Simulation summary

compound  case  method  remark  result
low-density a-InGaZnO4 model with ρ = 4.75 g·cm⁻³  Ga atom (bonded to 4 O; 3.80 Å from the defect) at an O vacancy (charge +2; the missing O was bonded to 1 In, 1 Ga and 1 Zn; nearest metals Zn at 2.0 Å, In at 2.3 Å, Ga at 2.9 Å, Zn at 3.2 Å and Ga at 3.3 Å)  r²SCAN  such values missed their lab check; a learned potential made the glass  ⁷¹Ga quadrupole coupling C_Q (eQV_zz/h) -15.3 MHz; asymmetry parameter η of the electric field gradient tensor 0.80
glassy Ga2O3  Ga atom (neighbours O at 1.85, 1.89, 1.95 and 2.02 Å; H at 1.64 Å; nearest metal Ga at 3.17 Å; 1.64 Å from the defect) at interstitial H (charge -1; as H on metal; nearest metals Ga at 1.6 Å, Ga at 1.7 Å, Ga at 2.5 Å, Ga at 2.6 Å and Ga at 3.2 Å)  LAK on r²SCAN geometries  such values missed their lab check; a learned potential made the glass; usually not the lowest form at this charge  ⁷¹Ga quadrupole coupling C_Q (eQV_zz/h) -21.3 MHz; asymmetry parameter η of the electric field gradient tensor 0.61
a-InGaZnO (In:Ga:Zn = 1:1:2)  Ga atom (bonded to 4 O at 1.80 to 1.87 Å), melt-quench model no. 2, without defects  r²SCAN  such values missed their lab check; a learned potential made the glass; the sign means little, as η is near 1  ⁷¹Ga quadrupole coupling C_Q (eQV_zz/h) 12.7 MHz; asymmetry parameter η of the electric field gradient tensor 0.95
a-InGaZnO (In:Ga:Zn = 1:2:1)  Ga atom (bonded to 4 O; 3.52 Å from the defect) at an O vacancy (charge 0; the missing O was bonded to 2 Ga and 1 Zn; nearest metals Ga at 1.5 Å, Ga at 1.6 Å, Zn at 2.1 Å, Zn at 3.4 Å and Ga at 3.5 Å)  HSE06 on r²SCAN geometries  such values missed their lab check; a learned potential made the glass  ⁷¹Ga quadrupole coupling C_Q (eQV_zz/h) 21.1 MHz
amorphous In-Ga-Zn oxide (In:Ga:Zn = 4:2:3)  Ga atom (bonded to 4 O; to 5 O without the defect; 2.92 Å from the defect) at an O vacancy (charge +2; the missing O was bonded to 3 In and 1 Ga; nearest metals In at 2.0 Å, In at 2.4 Å, In at 2.7 Å, Ga at 2.9 Å and In at 3.2 Å)  HSE06 on r²SCAN geometries  such values missed their lab check; a learned potential made the glass; the sign means little, as η is near 1  ⁷¹Ga quadrupole coupling C_Q (eQV_zz/h) -14.7 MHz
a-InGaZnO (In:Ga:Zn = 1:3:2)  Ga atom (bonded to 4 O; 3.72 Å from the defect) at interstitial H (charge -1; as H on metal; nearest metals Zn at 1.6 Å, Ga at 1.8 Å, Zn at 2.8 Å, Zn at 2.9 Å and Ga at 2.9 Å)  HSE06 on r²SCAN geometries  such values missed their lab check; a learned potential made the glass; usually not the lowest form at this charge  ⁷¹Ga quadrupole coupling C_Q (eQV_zz/h) -13.7 MHz
a-InGaZnO (In:Ga:Zn = 2:2:1)  Ga atom (bonded to 6 O; 3.76 Å from the defect) at interstitial H (charge -1; as H on metal; nearest metals Zn at 1.9 Å, In at 1.9 Å, In at 2.1 Å, In at 3.2 Å and In at 3.3 Å)  r²SCAN  such values missed their lab check; a learned potential made the glass; usually not the lowest form at this charge  ⁷¹Ga quadrupole coupling C_Q (eQV_zz/h) 9.0 MHz; asymmetry parameter η of the electric field gradient tensor 0.60
amorphous oxide of In and Ga in the atomic ratio 1:1  Ga atom (bonded to 4 O; 3.44 Å from the defect) at interstitial H (charge -1; as a hydroxyl; nearest metals In at 2.6 Å, In at 2.7 Å, Ga at 2.8 Å, In at 2.8 Å and In at 3.0 Å)  LAK on r²SCAN geometries  such values missed their lab check; a learned potential made the glass; the structure isn't a minimum in HSE06; metals trap two of the electrons, and in HSE06 such forms are almost never as stable as charge +1; includes a lasting rearrangement of the glass  ⁷¹Ga quadrupole coupling C_Q (eQV_zz/h) 19.9 MHz